Calculated properties

r²SCAN+rVV10 shifted to the HSE06 gap gives BiPb2NaBr8 (P2/m, no. 10) a photon energy at which the direct absorption coefficient reaches 1 μm⁻¹ of 3.47 eV, a computed E_onset − Eg of 0.30 eV, a photon energy at which the direct absorption coefficient reaches 10 μm⁻¹ of 3.63 eV, an optical absorption coefficient for vertical transitions at a wavelength of 589 nm of 0.00 per μm and an ideal solar cell efficiency η (thickness L = 0.5 μm, direct absorption) of 1.3 %.

r²SCAN shifted to the HSE06 gap predicts that AgLiCl2 (P-4m2, no. 115) has a photon energy at which the direct absorption coefficient reaches 1 μm⁻¹ of 4.12 eV, a computed E_onset − Eg of 0.05 eV, a photon energy at which the direct absorption coefficient reaches 10 μm⁻¹ of 6.00 eV, an optical absorption coefficient for vertical transitions at a wavelength of 589 nm of 0.00 per μm and an ideal solar cell efficiency η (thickness L = 0.5 μm, direct absorption) of 0.0 %.

r²SCAN+rVV10 shifted to the HSE06 gap predicts that C10H8N2O4S (P-1, no. 2) has a photon energy at which the direct absorption coefficient reaches 1 μm⁻¹ of 2.99 eV, a computed E_onset − Eg of 0.13 eV, a photon energy at which the direct absorption coefficient reaches 10 μm⁻¹ of 3.23 eV, an optical absorption coefficient for vertical transitions at a wavelength of 589 nm of 0.00 per μm and an ideal solar cell efficiency η (thickness L = 0.5 μm, direct absorption) of 4.5 %.

r²SCAN shifted to the HSE06 gap+SOC gives LiKCsI3 (Cmcm, no. 63) a photon energy at which the direct absorption coefficient reaches 1 μm⁻¹ of 4.76 eV, a computed E_onset − Eg of 0.06 eV, a photon energy at which the direct absorption coefficient reaches 10 μm⁻¹ of 5.70 eV, an optical absorption coefficient for vertical transitions at a wavelength of 589 nm of 0.00 per μm and an ideal solar cell efficiency η (thickness L = 0.5 μm, direct absorption) of 0.0 %.

r²SCAN+rVV10 shifted to the HSE06 gap predicts that HPO3 (P2_1/c, no. 14) has a photon energy at which the direct absorption coefficient reaches 1 μm⁻¹ of 7.56 eV, a computed E_onset − Eg of 0.11 eV, a photon energy at which the direct absorption coefficient reaches 10 μm⁻¹ of 9.41 eV, an optical absorption coefficient for vertical transitions at a wavelength of 589 nm of 0.00 per μm and an ideal solar cell efficiency η (thickness L = 0.5 μm, direct absorption) of 0.0 %.

r²SCAN shifted to the HSE06 gap gives BaGe7N10 (Pc, no. 7) a photon energy at which the direct absorption coefficient reaches 1 μm⁻¹ of 4.07 eV, a computed E_onset − Eg of 0.25 eV, a photon energy at which the direct absorption coefficient reaches 10 μm⁻¹ of 5.13 eV, an optical absorption coefficient for vertical transitions at a wavelength of 589 nm of 0.00 per μm and an ideal solar cell efficiency η (thickness L = 0.5 μm, direct absorption) of 0.0 %.

r²SCAN+rVV10 shifted to the HSE06 gap gives C22H8F8I4 (P-1, no. 2) a photon energy at which the direct absorption coefficient reaches 1 μm⁻¹ of 3.88 eV, a computed E_onset − Eg of 0.08 eV, a photon energy at which the direct absorption coefficient reaches 10 μm⁻¹ of 4.11 eV, an optical absorption coefficient for vertical transitions at a wavelength of 589 nm of 0.00 per μm and an ideal solar cell efficiency η (thickness L = 0.5 μm, direct absorption) of 0.1 %.

r²SCAN+rVV10 shifted to the HSE06 gap gives GaH2P3O10·2H2O (P2/c, no. 13) a photon energy at which the direct absorption coefficient reaches 1 μm⁻¹ of 7.87 eV, a computed E_onset − Eg of 0.40 eV, a photon energy at which the direct absorption coefficient reaches 10 μm⁻¹ of 9.13 eV, an optical absorption coefficient for vertical transitions at a wavelength of 589 nm of 0.00 per μm and an ideal solar cell efficiency η (thickness L = 0.5 μm, direct absorption) of 0.0 %.

r²SCAN shifted to the HSE06 gap predicts that AlCsF4 (P-62m, no. 189) has a photon energy at which the direct absorption coefficient reaches 1 μm⁻¹ of 9.56 eV, a computed E_onset − Eg of 0.23 eV, a photon energy at which the direct absorption coefficient reaches 10 μm⁻¹ of 10.92 eV, an optical absorption coefficient for vertical transitions at a wavelength of 589 nm of 0.00 per μm and an ideal solar cell efficiency η (thickness L = 0.5 μm, direct absorption) of 0.0 %.

r²SCAN shifted to the HSE06 gap predicts that TiNaRb3O4 (P2_1/c, no. 14) has a photon energy at which the direct absorption coefficient reaches 1 μm⁻¹ of 5.61 eV, a computed E_onset − Eg of 0.73 eV, a photon energy at which the direct absorption coefficient reaches 10 μm⁻¹ of 6.27 eV, an optical absorption coefficient for vertical transitions at a wavelength of 589 nm of 0.00 per μm and an ideal solar cell efficiency η (thickness L = 0.5 μm, direct absorption) of 0.0 %.

r²SCAN shifted to the HSE06 gap gives CaSO3 (P2_1/m, no. 11) a photon energy at which the direct absorption coefficient reaches 1 μm⁻¹ of 5.86 eV, a computed E_onset − Eg of 0.05 eV, a photon energy at which the direct absorption coefficient reaches 10 μm⁻¹ of 6.31 eV, an optical absorption coefficient for vertical transitions at a wavelength of 589 nm of 0.00 per μm and an ideal solar cell efficiency η (thickness L = 0.5 μm, direct absorption) of 0.0 %.

r²SCAN+rVV10 shifted to the HSE06 gap gives In2HfI2Br4 (C2/m) a photon energy at which the direct absorption coefficient reaches 1 μm⁻¹ of 3.17 eV, a computed E_onset − Eg of 0.24 eV, a photon energy at which the direct absorption coefficient reaches 10 μm⁻¹ of 3.39 eV, an optical absorption coefficient for vertical transitions at a wavelength of 589 nm of 0.00 per μm and an ideal solar cell efficiency η (thickness L = 0.5 μm, direct absorption) of 2.7 %.

r²SCAN+rVV10 shifted to the HSE06 gap predicts that C14H20O3 (P-1, no. 2) has a photon energy at which the direct absorption coefficient reaches 1 μm⁻¹ of 5.18 eV, a computed E_onset − Eg of 0.05 eV, a photon energy at which the direct absorption coefficient reaches 10 μm⁻¹ of 6.10 eV, an optical absorption coefficient for vertical transitions at a wavelength of 589 nm of 0.00 per μm and an ideal solar cell efficiency η (thickness L = 0.5 μm, direct absorption) of 0.0 %.

r²SCAN+U+rVV10 shifted to the HSE06 gap gives Mn5CaCl12 (C2/m, no. 12) a photon energy at which the direct absorption coefficient reaches 1 μm⁻¹ of 5.59 eV, a computed E_onset − Eg of 0.82 eV, a photon energy at which the direct absorption coefficient reaches 10 μm⁻¹ of 6.57 eV, an optical absorption coefficient for vertical transitions at a wavelength of 589 nm of 0.00 per μm and an ideal solar cell efficiency η (thickness L = 0.5 μm, direct absorption) of 0.0 %.

r²SCAN shifted to the HSE06 gap predicts that RbCmO2 (R-3m, no. 166) has a photon energy at which the direct absorption coefficient reaches 1 μm⁻¹ of 3.86 eV, a computed E_onset − Eg of 0.07 eV, a photon energy at which the direct absorption coefficient reaches 10 μm⁻¹ of 4.37 eV, an optical absorption coefficient for vertical transitions at a wavelength of 589 nm of 0.00 per μm and an ideal solar cell efficiency η (thickness L = 0.5 μm, direct absorption) of 0.2 %.

r²SCAN shifted to the HSE06 gap gives Na4In3AlS8 (R-3m) a photon energy at which the direct absorption coefficient reaches 1 μm⁻¹ of 3.44 eV, a computed E_onset − Eg of 0.70 eV, a photon energy at which the direct absorption coefficient reaches 10 μm⁻¹ of 4.20 eV, an optical absorption coefficient for vertical transitions at a wavelength of 589 nm of 0.00 per μm and an ideal solar cell efficiency η (thickness L = 0.5 μm, direct absorption) of 1.6 %.